DFT results

Task: estimate the r²SCAN result for the point defect Gd_B in c-boron nitride (remark: this charge state isn't settled).
Answer: QTAIM charge of the Gd atom with the defect in the +2 charge state 1.86 e